[DFT (r2SCAN)] phosphorus atom in place of aluminum at the Σ5 [001](210) symmetric tilt grain boundary in L12 Al₃Sc, substituting on the most compressed Al site, one solute atom per 1.12 nm² (remark: not checked against measurements): impurity segregation energy with respect to a substitutional lattice site in bulk Al₃Sc (negative if bound) = 0.03 eV